Computed values

Task: estimate the RPA@r²SCAN result for InGaB4 (Immm).
Answer: heat of formation 0.45 eV atom⁻¹

Task: estimate the PET-OMat-S (machine-learned potential) result for Ag5PdSn2 (R3m).
Answer: cell volume per atom 19.0 A^3/atom

Task: estimate the PBEsol+DMFT result for L12 Ni3In (shear strain of +5.4% between the [110] and [001] directions).
Answer: maximum long-time d-shell magnetic moment in the paramagnetic phase 0.199 μB, max. instantaneous d moment 0.999 μB and mass enhancement factor 1.887

Task: estimate the DFT-LDA result for cubic WO3 (Pm-3m, No. 221) (under 10 GPa) (remark: doubtful).
Answer: reciprocal of the direction-averaged inverse hole effective mass 1.627 mₑ